Crystal & Space group & Theory & Result \\
\hline
Tm₃B₅O₁₂ & Pmna & r²SCAN & avg. Bader charge (Tm) 2.25 e; avg. Bader charge (B) 2.43 e; avg. Bader charge (O) -1.58 e \\
Zn₁₇Pr₂ & R3̄m & r²SCAN & number of electrons in occupied 5d states per Pr atom 3.3; normalized first moment of the occupied Pr 5d projected density of states about E_F -2.06 eV; number of electrons in occupied 3d states per Zn atom 10; normalized first moment of the occupied Zn 3d projected density of states about E_F -7.68 eV \\